Calculated properties

[WC] NaAuF4 (P4/mmm, tetragonal): D(E) averaged from about 0.2 eV below to about 0.2 eV above E_F = 0.159 states/eV per atom
[vdW-DF-cx] rutile VO2, +2.4% strain along [110], no Poisson relaxation: D(E) averaged from about 0.2 eV below to about 0.2 eV above E_F = 0.530 states/eV per atom, spin polarisation near the Fermi level = 94.39 %, highest spin moment of any atom = 1.056 μB